First-principles data

According to transition-state theory on r2SCAN-D4//PBE0-D3(BJ), the gas-phase reaction ZnH(NEtMe) → ZnH(NHMe) + C2H4 (remark: not checked against measurements) has a log10 of the high-pressure rate constant in s⁻¹ (200 °C) of -15.5, a log10 of the high-pressure rate constant in s⁻¹ (300 °C) of -10.4 and a log10 of the high-pressure rate constant in s⁻¹ (400 °C) of -6.8. At the transition-state theory on PBE0-D3(BJ) level, the gas-phase reaction ZrCp2(OiPr)2 → ZrCp2H(OiPr) + Me2CO (remark: not checked against measurements) shows a log10 of the high-pressure rate constant in s⁻¹ (200 °C) of -9.1, a log10 of the high-pressure rate constant in s⁻¹ (300 °C) of -5.2 and a log10 of the high-pressure rate constant in s⁻¹ (400 °C) of -2.4.